Formula	Symmetry	Case	Method	Remark	Result
clausthalite (lead selenide)	-	(001) in-plane biaxial strain of +1.6%, no out-of-plane cell relaxation	GFN1-xTB (tight binding)	-	strain energy 11.52 meV/atom; mean in-plane stress σ$_{∥}$ (positive = tensile) 4.256 GPa
ordered SrBiO$_{2}$Br$_{0.5}$Cl$_{0.5}$	Amm2, orthorhombic	-1.5% isotropic strain within the (001) plane	PET-MAD-S 1.6 (machine-learned potential)	-	strain energy 3.938 meV/atom; mean in-plane stress σ$_{∥}$ (positive = tensile) -2.046 GPa
ordered Mg$_{0.5}$Zn$_{0.5}$O	C2/m, monoclinic	uniaxially strained by +2% along [010]	rigid-ion Morse (force field)	-	strain energy 2.987 meV/atom; uniaxial tensile stress (negative in compression) 5.083 GPa
BaSrTi2O6	P4/mmm	+1.6% uniaxial strain along [001]	rigid-ion Morse (force field)	-	strain energy 1.387 meV/atom; uniaxial tensile stress (negative in compression) 2.212 GPa
Sn3GeO8	P2	+2% uniaxial strain along [010]	PBE	-	strain energy 2.279 meV/atom; uniaxial tensile stress (negative in compression) 2.982 GPa
SnSi7	P-43m	+1% biaxial strain in the (001) plane, other dimensions held	AM05	-	strain energy 2.468 meV/atom; mean in-plane stress σ$_{∥}$ (positive = tensile) 1.849 GPa
InAlPSb	R3m	+1.2% biaxial strain in the (0001) plane	PET-OMat-S (machine-learned potential)	-	strain energy 2.126 meV/atom; mean in-plane stress σ$_{∥}$ (positive = tensile) 0.999 GPa
Sn$_{2}$TiS$_{3}$Se$_{3}$	P3m1, trigonal	(0001) in-plane biaxial strain of +2.4%, no out-of-plane cell relaxation	PET-OMat-S+D3(BJ) (machine-learned potential)	-	strain energy 12.27 meV/atom; mean in-plane stress σ$_{∥}$ (positive = tensile) 3.370 GPa
ZrGeTe$_{4}$	Cmc2$_{1}$, orthorhombic	uniaxially strained by -1.2% along [001]	r2SCAN+D3(BJ)	-	strain energy 0.946 meV/atom; uniaxial tensile stress (negative in compression) -0.830 GPa
Ta2NbSi6	C222	+2% biaxial strain in the (001) plane	PBEsol	-	strain energy 14.54 meV/atom; mean in-plane stress σ$_{∥}$ (positive = tensile) 7.903 GPa
AlSc$_{2}$YN$_{4}$	C2/m, monoclinic	+1% isotropic strain within the (100) plane	PET-OMat-S (machine-learned potential)	-	strain energy 2.901 meV/atom; mean in-plane stress σ$_{∥}$ (positive = tensile) 3.902 GPa
MnNiB₂P₂	Pm, no. 6	+2.4% (010) biaxial strain, out-of-plane dimension fixed	MACE-MPA-0 (machine-learned potential)	-	strain energy 11.22 meV/atom; mean in-plane stress σ$_{∥}$ (positive = tensile) 6.495 GPa
Si4C3Ge	Cm	-4.5% uniaxial strain along [100]	PBEsol	doubtful	strain energy 23.29 meV/atom
PTaO$_{4}$	Cmmm, orthorhombic	uniaxially strained by +3% along [010]	PBEsol	-	strain energy 17.95 meV/atom; uniaxial tensile stress (negative in compression) 19.93 GPa
zinc-blende GaN	F-43m	+1.6% biaxial strain in the (001) plane	PBE	-	strain energy 4.523 meV/atom; mean in-plane stress σ$_{∥}$ (positive = tensile) 3.718 GPa
ScFeRh	Imma	+3% biaxial strain in the (001) plane, other dimensions held	PBE	doubtful	strain energy 23.13 meV/atom
ordered In$_{0.5}$Ga$_{0.5}$AlO$_{3}$	Cm, monoclinic	uniaxial strain ∥ [100]: -3%, transverse dimensions constant	SevenNet-0 (machine-learned potential)	-	strain energy 5.510 meV/atom; uniaxial tensile stress (negative in compression) -5.263 GPa
ordered Si$_{2.5}$Ge$_{0.5}$C$_{2}$	I$\bar{4}$, tetragonal	+0.5% isotropic strain within the (001) plane	PBE	-	strain energy 0.624 meV/atom; mean in-plane stress σ$_{∥}$ (positive = tensile) 1.623 GPa
InB$_{3}$P$_{4}$	P$\bar{4}$3m, cubic	uniaxial strain ∥ [111]: +2.4%, transverse dimensions constant	GFN1-xTB (tight binding)	-	strain energy 4.993 meV/atom; uniaxial tensile stress (negative in compression) 4.240 GPa
In4GaAlP6	Pm	-3% uniaxial strain along [100]	PBE	-	strain energy 6.575 meV/atom; uniaxial tensile stress (negative in compression) -2.817 GPa
Ti$_{3}$SiO$_{8}$	C2/m, monoclinic	+1% isotropic strain within the (001) plane	rigid-ion Morse (force field)	-	strain energy 2.634 meV/atom; mean in-plane stress σ$_{∥}$ (positive = tensile) 4.254 GPa
Al$_{5}$Co$_{2}$Ru$_{3}$	P2/m, monoclinic	uniaxially strained by +0.5% along [100]	SevenNet-0 (machine-learned potential)	-	strain energy 0.163 meV/atom; uniaxial tensile stress (negative in compression) 0.796 GPa
FeB-type hafnium monosilicide	-	under +3% shear between [001] and [010]	SevenNet-l3i5 (machine-learned potential)	-	strain energy 2.918 meV/atom; shear stress 1.816 GPa
RuNiGa2	P4/mmm	+4.5% shear strain between [100] and [001]	r2SCAN	doubtful: it includes the strain energy of another functional's geometry	strain energy 8.738 meV/atom